Computed values

* diamond cubic Si (Fd-3m), platinum-carbon pair (Pt_Si–C_i), charge +1, spin 1/2, about Cs symmetry, nucleus: Pt with 5 Si at 2.40 to 2.68 Å, part of the defect, 3.6 Å from the atom with the most spin: DD-PBE0 on HSE06 geometries (remark: transition-metal guests' couplings missed their lab check) ¹⁹⁵Pt isotropic hyperfine constant -7.26 MHz, axial component (A∥ − A_iso)/2 of the ¹⁹⁵Pt hyperfine tensor 16.0 MHz
* β-N4Si3, platinum on the silicon site, charge -3, spin 1/2, about C1 symmetry, nucleus: Pt with 4 N at 2.00 to 2.28 Å and 1 Si at 2.30 Å, part of the defect and with the most spin: PBEsol on HSE06 geometries (remark: transition-metal guests' couplings missed their lab check; much of the isotropic part may be the PAW potential's error; the orbital term is left out, and may be large) ¹⁹⁵Pt isotropic hyperfine constant 2237 MHz
* monoclinic GaInO4Zn (P2/m), platinum on the gallium site, Ga and Zn ordered in rows, charge +2, spin 1/2, about C1 symmetry, nucleus: Pt with 5 O at 1.85 to 2.03 Å, part of the defect and with the most spin: r2SCAN on HSE06 geometries (remark: transition-metal guests' couplings missed their lab check; much of the isotropic part may be the PAW potential's error; the orbital term is left out, and may be large; in a test radical the isotropic part was over 25% off the all-electron value) ¹⁹⁵Pt isotropic hyperfine constant -683 MHz
* alpha-quartz O2Si (P3221), platinum on the silicon site, charge 0, spin 1, about C2 symmetry, nucleus: Pt with 4 O at 1.87 to 1.89 Å, part of the defect and with the most spin: HSE06 (remark: transition-metal guests' couplings missed their lab check; much of the isotropic part may be the PAW potential's error; the orbital term is left out, and may be large) ¹⁹⁵Pt isotropic hyperfine constant -647 MHz
* wurtzite ZnO (P63mc), Pt on Zn's site, charge +2, spin 1, about C3v symmetry, nucleus: Pt with 5 O at 2.00 to 2.03 Å, part of the defect and with the most spin: HSE06 (remark: transition-metal guests' couplings missed their lab check; the ground state is unsure; much of the isotropic part may be the PAW potential's error; the orbital term is left out, and may be large) ¹⁹⁵Pt isotropic hyperfine constant -1226 MHz